First-principles data

With rev-vdW-DF2, we obtain for tailed-C7 adsorbed on Ir(111) (tailed-C7: a ring of six bare carbon atoms with a seventh on it) a Bader charge on the adsorbate (net) of -1.10 e, a change in work function due to adsorption of one adsorbate per 1.03 nm² of -0.27 eV and a highest adsorbate normal-mode frequency (harmonic approximation) of 1235 cm^-1. Calculations on CH2ICH adsorbed on Ru(0001) with rev-vdW-DF2 (remark: some starts fell apart, so it may be short-lived) yield a Bader charge on the adsorbate (net) of -0.33 e, a change in work function due to adsorption of one adsorbate per 1.02 nm² of -0.83 eV and a highest adsorbate normal-mode frequency (harmonic approximation) of 3012 cm^-1.